When a defect pair of a Ti-for-Si substitution and a Mg-for-Si substitution in 4H-silicon carbide (Si_k–Si_k site pair, M(q = 0) = 2 μ_B, M(q = -1) = 1 μ_B) is calculated with DFT-r2SCAN (remark: the spin is unsure; such values missed their lab check), the Franck–Condon shift d_FC in charge state 0, from the geometry of charge state -1 is 0.21 eV, the Huang–Rhys S of the final charge state 0 after a vertical transition at the geometry of charge state -1 is 3.0, the effective harmonic phonon energy of the q = 0 potential energy curve in the 0/-1 configuration coordinate diagram is 55 meV, the Franck–Condon shift d_FC in charge state -1, from the geometry of charge state 0 is 0.24 eV, the Huang–Rhys S of the final charge state -1 after a vertical transition at the geometry of charge state 0 is 3.2 and the effective harmonic phonon energy of the q = -1 potential energy curve in the 0/-1 configuration coordinate diagram is 62 meV.
We ran DFT-r2SCAN on a Sb-for-Ga substitution in β-gallium oxide [C2/m, #12] (Ga sublattice position coordinated by 6 O atoms, mean separation 2.00 Å, total spin magnetization 1 μB (charge state +1), 0 μB (charge state 0)) (remark: one charge is never the lowest (negative U); from an extrapolated curve; such values missed their lab check) and found that its Franck–Condon shift d_FC in charge state 0, from the geometry of charge state +1 is 0.87 eV and its Huang–Rhys S of the final charge state 0 after a vertical transition at the geometry of charge state +1 is 18.
When a defect pair of a Si-on-N antisite and a B-for-Si substitution in β-silicon nitride (3-coordinate N site, mean N–Si bond length 1.73 Å, spin-only moments 1 μB (charge -1) and 0 μB (charge -2), charge -2 in a higher-lying local minimum) is calculated with DD-r²SCAN (remark: one charge is never the lowest (negative U); the same atoms are lower as another defect; such values missed their lab check), the Franck–Condon shift d_FC in charge state -1, from the geometry of charge state -2 is 0.73 eV, the Huang–Rhys S of the final charge state -1 after a vertical transition at the geometry of charge state -2 is 9.3, the effective harmonic phonon energy of the q = -1 potential energy curve in the -1/-2 configuration coordinate diagram is 68 meV, the Franck–Condon shift d_FC in charge state -2, from the geometry of charge state -1 is 0.73 eV, the Huang–Rhys S of the final charge state -2 after a vertical transition at the geometry of charge state -1 is 9.3 and the effective harmonic phonon energy of the q = -2 potential energy curve in the -1/-2 configuration coordinate diagram is 69 meV.
We ran HISS on a defect pair of interstitial Si and a substitutional Bi atom in silicon (Si) (total magnetization (μB): 1 for q = +2, 0 for q = +1, metastable minimum for q = +1) (remark: one charge is never the lowest (negative U); it has rearranged away from the named sites; the pair isn't bound at some charges; such values missed their lab check) and found that its Franck–Condon shift d_FC in charge state +2, from the geometry of charge state +1 is 0.32 eV, its Huang–Rhys S of the final charge state +2 after a vertical transition at the geometry of charge state +1 is 16, its effective harmonic phonon energy of the q = +2 potential energy curve in the +2/+1 configuration coordinate diagram is 20 meV, its Franck–Condon shift d_FC in charge state +1, from the geometry of charge state +2 is 0.22 eV, its Huang–Rhys S of the final charge state +1 after a vertical transition at the geometry of charge state +2 is 15 and its effective harmonic phonon energy of the q = +1 potential energy curve in the +2/+1 configuration coordinate diagram is 15 meV.